PBEsol on r2SCAN geometries gives Re substituted at the W position in non-crystalline W4N (site-averaged) (remark: not checked against measurements; a learned potential made the glass) an E_sub (vs. bulk Re and bulk W) of -0.14 eV.
RPBE on rescaled rev-vdW-DF2 geometries predicts that Ag substituted for one N atom 2.1 Å below the TiN(100) surface (remark: the same calculation in rev-vdW-DF2 missed its lab check on pure metals) has an E_f(Ag_N) with μ_Ag from bulk Ag and μ_N = E(NH3, g) − 3/2 E(H2) of 7.35 eV and a solute segregation energy (zero at the corresponding site 4.3 Å deep, negative where this site is more stable) of -0.05 eV.
RPBE on r2SCAN geometries predicts that Sb substituted at the Ni position in non-crystalline Ni50Zr50 (site-averaged) (remark: not checked against measurements; a learned potential made the glass; only 2 sites gave a value) has an E_sub (vs. bulk Sb and bulk Ni) of -0.05 eV.
BEEF-vdW on rescaled rev-vdW-DF2 geometries predicts that H in place of one Co atom 3.8 Å below the Co/Si-terminated CoSi2(110) surface (H sits at the side of the vacancy, whose formation is included) (remark: the same calculation in rev-vdW-DF2 missed its lab check on pure metals) has a substitution energy of H for Co, H from gaseous ½ H2, Co returned to ferromagnetic solid Co of 2.51 eV.
r2SCAN+rVV10 on rescaled rev-vdW-DF2 geometries gives the Si/Ti-terminated (131) surface of C54-type TiSi2 containing one Br-on-Ti point defect 2.8 Å deep (bromine atom shifts off its nominal site on relaxing, crystal axes a < b < c) (remark: the same calculation in rev-vdW-DF2 missed its lab check on pure metals; a host atom moved far off its site; metastable, as a structure with a displaced host atom lies over 1 eV lower) a Br_Ti defect formation energy with chemical potentials fixed by gas-phase HBr minus ½ H2 for Br and the elemental solid for Ti of 5.70 eV.
rev-vdW-DF2 gives Sc substituting for one Al atom at a depth of 4.7 Å in Al-terminated θ-CuAl2(001) (remark: this method missed its lab check on pure metals) an E_sub (Sc replacing Al, solid Sc and Al as references) of -0.79 eV.
RPBE on r2SCAN geometries gives In on Ni's site in amorphous Ni60Nb40 (mean over sites) (remark: not checked against measurements; a learned potential made the glass; only 2 sites gave a value) an E_sub (vs. bulk In and bulk Ni) of 1.30 eV.
r²SCAN predicts that Zr substituted at the W position in non-crystalline W64B20N16 (site-averaged) (remark: not checked against measurements; a learned potential made the glass) has an E_sub (vs. bulk Zr and bulk W) of -0.58 eV.
BEEF-vdW on rescaled rev-vdW-DF2 geometries predicts that one H atom filling a monovacancy 1.8 Å beneath the Cu(100) surface (H relaxed to one side of the vacancy, including the energy of vacancy formation) (remark: the same calculation in rev-vdW-DF2 missed its lab check on pure metals) has a substitution energy E_sub, H on Cu site, μ_H = ½ μ(H2, gas), μ_Cu = μ(bulk Cu) of 0.72 eV and a solute segregation energy (zero at the corresponding site 5.4 Å deep, negative where this site is more stable) of -0.65 eV.
RPBE on r2SCAN geometries predicts that Bi substituted at the W position in non-crystalline W39Si23N38 (site-averaged) (remark: not checked against measurements; a learned potential made the glass) has an E_sub (vs. bulk Bi and bulk W) of 2.59 eV.
rev-vdW-DF2 gives H_Si in TaSi2(10-12) (Si termination, depth 4.2 Å) (H relaxed to one side of the vacancy, including the energy of vacancy formation) (remark: this method missed its lab check on pure metals) a substitution energy E_sub, H on Si site, μ_H = ½ μ(H2, gas), μ_Si = μ(bulk Si) of 2.37 eV.
RPBE on rescaled rev-vdW-DF2 geometries predicts that a single Cu-for-Si substitution 0.7 Å under the mixed Si–Ti termination of TiSi(210) (b shortest, a longest axis (b < c < a)) (remark: the same calculation in rev-vdW-DF2 missed its lab check on pure metals) has an E_sub (Cu replacing Si, solid Cu and Si as references) of 1.62 eV and a solute segregation energy (zero at the corresponding site 5.0 Å deep, negative where this site is more stable) of 0.34 eV.
PBEsol on r2SCAN geometries predicts that La substituted at the W position in non-crystalline W50Si20N30 (site-averaged) (remark: not checked against measurements; a learned potential made the glass; the glass settled further at some sites) has an E_sub (vs. bulk La and bulk W) of 0.59 eV.
BEEF-vdW on rescaled rev-vdW-DF2 geometries predicts that F in place of one Ru atom 4.4 Å below the Ru(10-11) surface (remark: the same calculation in rev-vdW-DF2 missed its lab check on pure metals) has a F_Ru defect formation energy with chemical potentials fixed by gas-phase HF minus ½ H2 for F and the elemental solid for Ru of 4.38 eV.
r2SCAN+rVV10 on rescaled rev-vdW-DF2 geometries gives Nb in place of one Ni atom in the top plane of the ferromagnetic Ni(100) surface (remark: the same calculation in rev-vdW-DF2 missed its lab check on pure metals) an energy to replace one nickel atom with niobium, using solid niobium and ferromagnetic solid nickel as reservoirs of -0.45 eV and a solute segregation energy (zero at the corresponding site 5.2 Å deep, negative where this site is more stable) of -0.08 eV.
BEEF-vdW on rescaled rev-vdW-DF2 geometries predicts that Rh in place of one Si atom 2.7 Å below the Si-terminated hexagonal MoSi2(10-11) surface (remark: the same calculation in rev-vdW-DF2 missed its lab check on pure metals) has an E_sub (Rh replacing Si, solid Rh and Si as references) of 0.94 eV and a solute segregation energy (zero at the corresponding site 4.5 Å deep, negative where this site is more stable) of -0.53 eV.
r²SCAN predicts that Sb substituted at the Ru position in non-crystalline Ru37Ta37N26 (site-averaged) (remark: not checked against measurements; a learned potential made the glass; only 2 sites gave a value) has an E_sub (vs. bulk Sb and bulk Ru) of 0.60 eV.
RPBE on rescaled rev-vdW-DF2 geometries gives Rh_Pd in the outermost atomic layer of Pd(100) (remark: the same calculation in rev-vdW-DF2 missed its lab check on pure metals) an E_sub (Rh replacing Pd, solid Rh and Pd as references) of 0.63 eV and a solute segregation energy (zero at the corresponding site 3.9 Å deep, negative where this site is more stable) of 0.37 eV.
r²SCAN gives Na substituted at the Hf position in non-crystalline Hf41Si11N48 (site-averaged) (remark: not checked against measurements; a learned potential made the glass) an E_sub (vs. bulk Na and bulk Hf) of 2.02 eV.
r²SCAN gives Pt substituted at the Ta position in non-crystalline Ta40W35Si25 (site-averaged) (remark: not checked against measurements; a learned potential made the glass; only 2 sites gave a value) an E_sub (vs. bulk Pt and bulk Ta) of -0.11 eV.
rev-vdW-DF2 predicts that Zr in place of one Ni atom 0.7 Å below the Ni-terminated δ-Ni2Si(100) surface (axes b < a < c) (remark: this method missed its lab check on pure metals; the clean slab may be magnetic) has an energy to replace one nickel atom with zirconium, using solid zirconium and ferromagnetic solid nickel as reservoirs of 0.41 eV.
rev-vdW-DF2 predicts that I in place of one Al atom in the top plane of the Al/Ru-terminated RuAl(110) surface (I relaxes off the site) (remark: this method missed its lab check on pure metals) has an I_Al defect formation energy with chemical potentials fixed by gas-phase HI minus ½ H2 for I and the elemental solid for Al of 0.15 eV and a solute segregation energy (zero at the corresponding site 4.2 Å deep, negative where this site is more stable) of -2.90 eV.
PBEsol on r2SCAN geometries predicts that Ge substituted at the Ta position in non-crystalline TaB2 (site-averaged) (remark: not checked against measurements; a learned potential made the glass) has an E_sub (vs. bulk Ge and bulk Ta) of 3.67 eV.
r²SCAN predicts that Bi on Zr's site in amorphous Ru50Zr50 (mean over sites) (remark: not checked against measurements; a learned potential made the glass; only 1 site gave a value) has an E_sub (vs. bulk Bi and bulk Zr) of 1.47 eV.